DFT results

WS2, two-dimensional structure, biaxial strain ε_∥ = +1%; GFN1-xTB (tight binding); strain-induced change in total energy: 2.534 meV atom⁻¹; mean in-plane stress (σ_xx + σ_yy)/2 (negative in compression): 1.339 N/m
kotoite (Mg3B2O6), ε_biax = +1.5% in the (010) plane; DFT-PBEsol; strain-induced change in total energy: 3.678 meV atom⁻¹; mean in-plane normal stress in the tension-positive convention: 4.540 GPa
ordered Sn0.5Ge0.5 (C2/m), ε_biax = +3% in the (010) plane; GFN1-xTB (tight binding) (remark: doubtful: it relaxed to a cell whose proportions differ from the given one's by over 8%); strain-induced change in total energy: 34.50 meV atom⁻¹; mean in-plane normal stress in the tension-positive convention: 8.569 GPa
ordered Ga0.75Al0.25As (Amm2), under +6.75% shear between [100] and [010]; revPBE+D3(BJ); strain-induced change in total energy: 8.378 meV atom⁻¹; τ: 1.976 GPa